Calculated properties

crystal & symmetry & functional & result \\
\hline
SrMgIr2Si & P4/nmm & DFT-r2SCAN & bare conduction-electron plasma energy E_p 3.45 eV; lowest principal unscreened plasma frequency 2.58 eV; first (lowest) plasmon energy 15.31 eV; solar absorptivity of the opaque material 46 %; fraction of daylight transmitted by a 10-nm-thick film 23 %; hyperbolic spectral bandwidth Δ(ħω) 0.00 eV \\
Zn5Rh6V & Cmmm, No. 65 & DFT-r2SCAN & bare conduction-electron plasma energy E_p 3.96 eV; lowest principal unscreened plasma frequency 3.52 eV; first (lowest) plasmon energy 18.70 eV; plasmonic FOM (−Re ε/Im ε) at 633 nm 0.01; solar absorptivity of the opaque material 39 %; fraction of daylight transmitted by a 10-nm-thick film 16 % \\
Rh2SnGe & Pmmn & DFT-r2SCAN & bare conduction-electron plasma energy E_p 5.44 eV; lowest principal unscreened plasma frequency 4.32 eV; first (lowest) plasmon energy 18.11 eV; plasmonic FOM (−Re ε/Im ε) at 633 nm 0.18; solar absorptivity of the opaque material 44 %; fraction of daylight transmitted by a 10-nm-thick film 31 % \\
Sr2Pt3ZnAs4 & P-4m2 & DFT-r2SCAN & bare conduction-electron plasma energy E_p 3.95 eV; lowest principal unscreened plasma frequency 2.43 eV; first (lowest) plasmon energy 15.31 eV; plasmonic FOM (−Re ε/Im ε) at 633 nm 0.24; solar absorptivity of the opaque material 46 %; fraction of daylight transmitted by a 10-nm-thick film 44 % \\
L10 ZnPt & P4/mmm, No. 123 & DFT-r2SCAN & bare conduction-electron plasma energy E_p 7.61 eV; lowest principal unscreened plasma frequency 6.84 eV; first (lowest) plasmon energy 16.25 eV; plasmonic FOM (−Re ε/Im ε) at 633 nm 0.39; solar absorptivity of the opaque material 34 %; fraction of daylight transmitted by a 10-nm-thick film 31 % \\
In2Pd3Ba & Cmcm, No. 63 & DFT-r2SCAN & bare conduction-electron plasma energy E_p 3.49 eV; lowest principal unscreened plasma frequency 2.70 eV; first (lowest) plasmon energy 9.37 eV; plasmonic FOM (−Re ε/Im ε) at 633 nm 0.51; solar absorptivity of the opaque material 39 %; fraction of daylight transmitted by a 10-nm-thick film 33 % \\
Zr3NiIr2Zn2Al & Amm2 & DFT-r2SCAN & bare conduction-electron plasma energy E_p 3.65 eV; lowest principal unscreened plasma frequency 2.57 eV; first (lowest) plasmon energy 16.30 eV; solar absorptivity of the opaque material 40 %; fraction of daylight transmitted by a 10-nm-thick film 18 %; hyperbolic spectral bandwidth Δ(ħω) 0.00 eV \\
ordered Ba0.5Sr0.5Ag2 & Immm, No. 71 & DFT-r2SCAN & bare conduction-electron plasma energy E_p 4.24 eV; lowest principal unscreened plasma frequency 3.51 eV; first (lowest) plasmon energy 7.88 eV; plasmonic FOM (−Re ε/Im ε) at 633 nm 0.63; solar absorptivity of the opaque material 39 %; fraction of daylight transmitted by a 10-nm-thick film 40 % \\
YPd5Ga & P4/mmm & DFT-r2SCAN & bare conduction-electron plasma energy E_p 4.31 eV; first (lowest) plasmon energy 8.80 eV; solar absorptivity of the opaque material 48 %; fraction of daylight transmitted by a 10-nm-thick film 19 %; hyperbolic spectral bandwidth Δ(ħω) 0.00 eV; mean imaginary dielectric constant ε₂ due to interband transitions at wavelengths of 800 to 2500 nm 19 \\
AuRhCaSi2 & I-4m2, No. 119 & DFT-r2SCAN & bare conduction-electron plasma energy E_p 4.77 eV; lowest principal unscreened plasma frequency 4.70 eV; first (lowest) plasmon energy 16.38 eV; plasmonic FOM (−Re ε/Im ε) at 633 nm 0.65; solar absorptivity of the opaque material 39 %; fraction of daylight transmitted by a 10-nm-thick film 44 % \\
Cu6YO8Br & Fm-3m, No. 225 & DFT-r2SCAN & bare conduction-electron plasma energy E_p 1.29 eV; first (lowest) plasmon energy 12.59 eV; solar absorptivity of the opaque material 72 %; fraction of daylight transmitted by a 10-nm-thick film 57 %; mean imaginary dielectric constant ε₂ due to interband transitions at wavelengths of 800 to 2500 nm 7.6 \\
Ni2Ti4As3 & Amm2, No. 38 & DFT-r2SCAN & bare conduction-electron plasma energy E_p 1.85 eV; lowest principal unscreened plasma frequency 1.48 eV; first (lowest) plasmon energy 20.18 eV; solar absorptivity of the opaque material 46 %; fraction of daylight transmitted by a 10-nm-thick film 26 %; hyperbolic spectral bandwidth Δ(ħω) 0.00 eV \\
LaIrSi & P213 & DFT-r2SCAN & bare conduction-electron plasma energy E_p 2.52 eV; first (lowest) plasmon energy 14.21 eV; solar absorptivity of the opaque material 48 %; fraction of daylight transmitted by a 10-nm-thick film 25 %; mean imaginary dielectric constant ε₂ due to interband transitions at wavelengths of 800 to 2500 nm 28 \\
Pt9Zr2Ge & P4/mmm, No. 123 & DFT-r2SCAN & bare conduction-electron plasma energy E_p 1.72 eV; lowest principal unscreened plasma frequency 1.43 eV; first (lowest) plasmon energy 13.11 eV; solar absorptivity of the opaque material 42 %; fraction of daylight transmitted by a 10-nm-thick film 13 %; hyperbolic spectral bandwidth Δ(ħω) 0.00 eV \\
Al3Ag4Ca2 & Cmce, No. 64 & DFT-r2SCAN & bare conduction-electron plasma energy E_p 4.21 eV; lowest principal unscreened plasma frequency 3.72 eV; first (lowest) plasmon energy 11.28 eV; plasmonic FOM (−Re ε/Im ε) at 633 nm 1.1; solar absorptivity of the opaque material 25 %; fraction of daylight transmitted by a 10-nm-thick film 31 % \\
RuFe3 & P4/mmm, No. 123 & DFT-r2SCAN & bare conduction-electron plasma energy E_p 4.72 eV; lowest principal unscreened plasma frequency 4.33 eV; first (lowest) plasmon energy 14.70 eV; solar absorptivity of the opaque material 38 %; fraction of daylight transmitted by a 10-nm-thick film 18 %; hyperbolic spectral bandwidth Δ(ħω) 0.00 eV \\
CuPt6W & P4/mmm, No. 123 & DFT-r2SCAN & bare conduction-electron plasma energy E_p 3.41 eV; lowest principal unscreened plasma frequency 2.86 eV; plasmonic FOM (−Re ε/Im ε) at 633 nm 0.20; solar absorptivity of the opaque material 32 %; fraction of daylight transmitted by a 10-nm-thick film 9 %; hyperbolic spectral bandwidth Δ(ħω) 0.00 eV \\
AgGa8Al2 & P4/mmm & DFT-r2SCAN & bare conduction-electron plasma energy E_p 9.05 eV; lowest principal unscreened plasma frequency 7.16 eV; first (lowest) plasmon energy 13.86 eV; plasmonic FOM (−Re ε/Im ε) at 633 nm 1.9; solar absorptivity of the opaque material 12 %; fraction of daylight transmitted by a 10-nm-thick film 8 % \\
Ba2Au4Zn3Sn & P-4m2 & DFT-r2SCAN & bare conduction-electron plasma energy E_p 3.78 eV; lowest principal unscreened plasma frequency 2.63 eV; first (lowest) plasmon energy 9.50 eV; plasmonic FOM (−Re ε/Im ε) at 633 nm 0.56; solar absorptivity of the opaque material 33 %; fraction of daylight transmitted by a 10-nm-thick film 25 % \\
V5Mo4Al & P4/mmm & DFT-r2SCAN & bare conduction-electron plasma energy E_p 3.92 eV; lowest principal unscreened plasma frequency 2.05 eV; first (lowest) plasmon energy 11.71 eV; plasmonic FOM (−Re ε/Im ε) at 633 nm 0.06; solar absorptivity of the opaque material 35 %; fraction of daylight transmitted by a 10-nm-thick film 16 % \\
Al5MgS8 & F-43m, No. 216 & DFT-r2SCAN & bare conduction-electron plasma energy E_p 3.12 eV; first (lowest) plasmon energy 1.38 eV; transparency bandwidth above the plasmon resonance 1.39 eV; solar absorptivity of the opaque material 69 %; fraction of daylight transmitted by a 10-nm-thick film 94 %; mean imaginary dielectric constant ε₂ due to interband transitions at wavelengths of 800 to 2500 nm 1.4 \\
Ru4SrSb12 & Im-3, No. 204 & DFT-r2SCAN & bare conduction-electron plasma energy E_p 1.70 eV; first (lowest) plasmon energy 16.23 eV; solar absorptivity of the opaque material 54 %; fraction of daylight transmitted by a 10-nm-thick film 18 %; mean imaginary dielectric constant ε₂ due to interband transitions at wavelengths of 800 to 2500 nm 12 \\
ZnAuNi & P21/m, No. 11 & DFT-r2SCAN & bare conduction-electron plasma energy E_p 5.62 eV; lowest principal unscreened plasma frequency 5.17 eV; plasmonic FOM (−Re ε/Im ε) at 633 nm 0.12; solar absorptivity of the opaque material 35 %; fraction of daylight transmitted by a 10-nm-thick film 22 %; hyperbolic spectral bandwidth Δ(ħω) 0.00 eV \\
ScMg4Ga5 & P4/mmm & DFT-r2SCAN & bare conduction-electron plasma energy E_p 6.98 eV; lowest principal unscreened plasma frequency 6.02 eV; first (lowest) plasmon energy 13.57 eV; plasmonic FOM (−Re ε/Im ε) at 633 nm 1.2; solar absorptivity of the opaque material 21 %; fraction of daylight transmitted by a 10-nm-thick film 22 % \\